Simulation summary

wurtzite GaN [P63mc], interstitial Mo, net spin 2 μB at charge +4 and 3 μB at charge +3, in a metastable form at charge +4 by r2SCAN meta-GGA (remark: one charge would lose its carrier to a band; this method missed its lab check) → (+4/+3) defect level above the top of the valence band -0.08 eV, (+4/+3) defect level below the bottom of the conduction band 2.44 eV
isolated Sn atom dissolved in sp²-bonded a-BN, mean over cells' lowest sites by HSE06 on r2SCAN geometries (remark: not checked against measurements; the glass is a bond-switching model; the guest binds to a flaw of the glass in some cells; an electronic state is unsure; this method may prefer other sites) → (+2/0) defect level above the top of the valence band 1.79 eV
silicon, Ru interstitial (Ru(i)) by r2SCAN with HSE06 band edges (remark: a lower state may be missing; less sure for a partly filled d or f shell; a charge may not be stable) → (0/-1) defect level above the top of the valence band 1.03 eV, (0/-1) defect level below the bottom of the conduction band 0.11 eV; vs lab value: Si (Fd-3m): defect level below the conduction band 0.22 eV (for Ru, acceptor, interstitial), defect level below the conduction band 0.14 eV (for Ru, acceptor, interstitial (uncertain))
GeSi3 [#115], Li at the Ge position (Li(Ge)), an ordered alloy by DD-RSH-CAM (remark: a charge may not be stable; this method missed its lab check) → (-1/-2) defect level above the top of the valence band 0.75 eV, (-1/-2) defect level below the bottom of the conduction band 0.15 eV
IGZO [#10], O vacancy defect (Vac(O)), with its cations ordered, on the O site with 3 In + 1 Zn neighbours at a mean 2.12 Å, net spin 1 μB at charge +1 and 0 μB at charge 0, in a metastable form at charge 0 by HSE06 hybrid DFT (remark: one charge is never the lowest (negative U)) → (+1/0) defect level above the top of the valence band 2.43 eV, (+1/0) defect level below the bottom of the conduction band 0.59 eV
additional Ru atom in phosphosilicate glass (PSG) containing one P atom for every eight Si atoms, mean over cells' lowest sites by r2SCAN meta-GGA (remark: not checked against measurements; the glass is a bond-switching model; inside a band) → (+3/+2) defect level above the top of the valence band -0.24 eV
α-quartz silicon dioxide [#154], H interstitial (H(i)), net spin 1 μB at charge 0 and 0 μB at charge -1 by HISS (remark: one charge is never the lowest (negative U); this method missed its lab check) → (0/-1) defect level above the top of the valence band 5.50 eV, (0/-1) defect level below the bottom of the conduction band 3.47 eV
zinc(II) selenide, Fe interstitial (Fe(i)) by DD-RSH-CAM (remark: a lower state may be missing; less sure for a partly filled d or f shell; this method missed its lab check) → (+2/+1) defect level above the top of the valence band 2.14 eV, (+2/+1) defect level below the bottom of the conduction band 0.94 eV
In3AlAs4 [#215], Si at the As position (Si(As)), an ordered alloy by DD-RSH-CAM (remark: not converged with the cell's size; spin-orbit coupling matters here, and is left out; this method missed its lab check) → (0/-1) defect level above the top of the valence band 0.12 eV, (0/-1) defect level below the bottom of the conduction band 1.04 eV
alpha-aluminum oxide, As at the O position (As(O)), in its lowest form at each charge by DD-r2SCAN (remark: not checked against measurements) → (0/-1) defect level above the top of the valence band 5.86 eV, pressure coefficient of the (0/-1) transition level relative to the valence band maximum 19 meV/GPa, pressure coefficient of the depth of the (0/-1) charge transition level below the conduction band edge 32 meV/GPa
baddeleyite (zirconium dioxide), complex of the H interstitial and N at the O position (H(i)–N(O)), in its lowest form at each charge by HSE06 hybrid DFT (remark: not checked against measurements) → (+2/0) defect level above the top of the valence band 1.76 eV, pressure coefficient of the (+2/0) transition level relative to the valence band maximum -7 meV/GPa, pressure coefficient of the depth of the (+2/0) charge transition level below the conduction band edge 3 meV/GPa
β-Si3N4 [P63/m], interstitial Rh, net spin 1 μB at charge -2 and 0 μB at charge -3 by DD-r2SCAN (remark: one charge is never the lowest (negative U); the same atoms are lower as another defect) → (-2/-3) defect level above the top of the valence band 5.05 eV, (-2/-3) defect level below the bottom of the conduction band 1.90 eV
Nb_S point defect in suspended monolayer 2H-MoS2 by dielectric-dependent range-separated hybrid r2SCAN (remark: such values missed their lab check) → (+1/0) defect level above the top of the valence band 1.22 eV, (+1/0) defect level below the bottom of the conduction band 1.53 eV, (+1/0) charge transition level relative to the vacuum level -5.44 eV, (0/-1) defect level above the top of the valence band 2.57 eV, (0/-1) defect level below the bottom of the conduction band 0.18 eV, (0/-1) charge transition level relative to the vacuum level -4.08 eV
Sn substituting for Se in free-standing monolayer 1T-SnSe2 by r2SCAN+rVV10 (remark: such values missed their lab check) → (+1/0) defect level above the top of the valence band 0.57 eV, (+1/0) defect level below the bottom of the conduction band 0.53 eV, (+1/0) charge transition level relative to the vacuum level -5.77 eV
aluminum nitride, Co interstitial (Co(i)) by r2SCAN with HSE06 band edges (remark: a lower state may be missing; less sure for a partly filled d or f shell; the host's gap may be too narrow) → (+1/0) defect level above the top of the valence band 4.14 eV, (+1/0) defect level below the bottom of the conduction band 1.46 eV, (0/-1) defect level above the top of the valence band 4.63 eV, (0/-1) defect level below the bottom of the conduction band 0.97 eV
zinc-blende SiGe, complex of a Si vacancy defect and Ga at the Si position (Vac(Si)–Ga(Si)), an ordered alloy, net spin 1 μB at charge 0 and 0 μB at charge -1 by r2SCAN meta-GGA (remark: the same atoms are lower as another defect; the spin is unsure; may be a broken-symmetry spin state; this method missed its lab check) → (0/-1) defect level above the top of the valence band 0.16 eV, (0/-1) defect level below the bottom of the conduction band 0.62 eV
Sb on Sn's site beside a vacancy of S in free-standing monolayer 1T-SnS2 by dielectric-dependent range-separated hybrid r2SCAN (remark: the defect holds the carrier little better than the perfect sheet does; such values missed their lab check) → (+2/+1) defect level above the top of the valence band 0.50 eV, (+2/+1) defect level below the bottom of the conduction band 3.09 eV, (+2/+1) charge transition level relative to the vacuum level -7.53 eV
B-tantala, Mo interstitial (Mo(i)) by G0W0 from r2SCAN + r2SCAN relaxation energies (remark: a lower state may be missing; less sure for a partly filled d or f shell; an unsure finite-size correction; the host's gap is unsure; not converged with the cell's size; not checked against measurements) → (+6/+5) defect level above the top of the valence band 1.79 eV
indium(III) antimonide, P at the In position (P(In)) by r2SCAN+rVV10 with HSE06 band edges (remark: an unsure finite-size correction; a charge may not be stable; a lower state may be missing; spin-orbit coupling matters here, and is left out; this method missed its lab check) → (+2/+1) defect level above the top of the valence band 0.10 eV, (+2/+1) defect level below the bottom of the conduction band 0.26 eV
tetragonal BaTiO3 [P4mm], Si on Ba's site by G0W0 from r2SCAN + r2SCAN relaxation energies (remark: the perfect host is probably unstable at 0 K; the host's gap is unsure; not converged with the cell's size; not checked against measurements) → (+1/0) defect level above the top of the valence band 3.25 eV
inverse spinel zinc orthostannate [#91], Bi at the Zn position (Bi(Zn)), on the 4c site with 4 O neighbours at a mean 1.99 Å by HSE06 hybrid DFT (remark: not converged with the cell's size; spin-orbit coupling matters here, and is left out; a charge may not be stable; the carriers may be the host's own; the host's gap may be too narrow) → (+3/+2) defect level above the top of the valence band 0.24 eV, (+3/+2) defect level below the bottom of the conduction band 3.09 eV
β-silicon carbide, Co at the Si position (Co(Si)), in its lowest form at each charge by HSE06 hybrid DFT (remark: the spin is unsure; not checked against measurements) → (0/-1) defect level above the top of the valence band 1.31 eV, pressure coefficient of the (0/-1) transition level relative to the valence band maximum 16 meV/GPa, pressure coefficient of the depth of the (0/-1) charge transition level below the conduction band edge -19 meV/GPa
m-hafnia, complex of the H interstitial and Al at the Hf position (H(i)–Al(Hf)), net spin 1 μB at charge -1 and 0 μB at charge -2, in a metastable form at charge -2 by HISS (remark: one charge is never the lowest (negative U); depends on the cell's size; this method missed its lab check) → (-1/-2) defect level above the top of the valence band 6.57 eV, (-1/-2) defect level below the bottom of the conduction band 0.01 eV
diamond (carbon), substitutional Au impurity (Au(C)), in its lowest form at each charge by r2SCAN meta-GGA (remark: the spin is unsure) → (0/-1) defect level above the top of the valence band 3.02 eV, pressure coefficient of the (0/-1) transition level relative to the valence band maximum 4 meV/GPa, pressure coefficient of the depth of the (0/-1) charge transition level below the conduction band edge 2 meV/GPa
InAl7N8 [Cm], Ca on Al's site, an ordered alloy, on the 2a site with 4 N neighbours at a mean 1.91 Å by DD-RSH-CAM (remark: this method missed its lab check) → (0/-1) defect level above the top of the valence band 1.45 eV, (0/-1) defect level below the bottom of the conduction band 3.78 eV
an extra Cu atom in amorphous La2O3, mean over cells' lowest sites by r2SCAN+rVV10 on r2SCAN geometries (remark: not checked against measurements; a learned potential made the glass) → (+2/+1) defect level above the top of the valence band 0.49 eV
an adatom of Ru on free-standing monolayer 2H-WSe2 by HSE06 hybrid DFT (remark: the same atoms are lower as another defect; such values missed their lab check) → (+1/0) defect level above the top of the valence band 0.70 eV, (+1/0) defect level below the bottom of the conduction band 1.37 eV, (+1/0) charge transition level relative to the vacuum level -4.77 eV, (0/-1) defect level above the top of the valence band 1.90 eV, (0/-1) defect level below the bottom of the conduction band 0.17 eV, (0/-1) charge transition level relative to the vacuum level -3.57 eV
Si on an outer site of N in free-standing monolayer MoSi2N4 by r2SCAN+rVV10 with spin–orbit coupling (remark: a shallow level, mostly set by the cell's size; depends on the cell's size; such values missed their lab check) → (0/-1) defect level above the top of the valence band 0.37 eV, (0/-1) defect level below the bottom of the conduction band 1.53 eV, (0/-1) charge transition level relative to the vacuum level -5.10 eV
germanium, complex of a lattice vacancy and a substitutional Bi impurity (Vac(Ge)–Bi(Ge)), net spin 2 μB at charge -1 and 1 μB at charge -2 by HISS (remark: the spin is unsure; this method missed its lab check) → (-1/-2) defect level above the top of the valence band 0.60 eV, (-1/-2) defect level below the bottom of the conduction band 0.47 eV
α-quartz germania, complex of the H interstitial and an O vacancy defect (H(i)–Vac(O)), in its lowest form at each charge by r2SCAN meta-GGA (remark: not checked against measurements) → (+1/-1) defect level above the top of the valence band 3.72 eV, pressure coefficient of the (+1/-1) transition level relative to the valence band maximum 5 meV/GPa, pressure coefficient of the depth of the (+1/-1) charge transition level below the conduction band edge 36 meV/GPa
hexagonal lanthana, Co at the La position (Co(La)), in its lowest form at each charge by DD-r2SCAN (remark: not checked against measurements) → (0/-1) defect level above the top of the valence band 2.55 eV, pressure coefficient of the (0/-1) transition level relative to the valence band maximum 6 meV/GPa, pressure coefficient of the depth of the (0/-1) charge transition level below the conduction band edge -3 meV/GPa
cubic STO, Co at the Ti position (Co(Ti)) by DD-RSH-CAM (remark: less sure for a partly filled d or f shell; this method missed its lab check) → (+1/-1) defect level above the top of the valence band 0.92 eV, (+1/-1) defect level below the bottom of the conduction band 3.35 eV, (-1/-2) defect level above the top of the valence band 2.20 eV, (-1/-2) defect level below the bottom of the conduction band 2.07 eV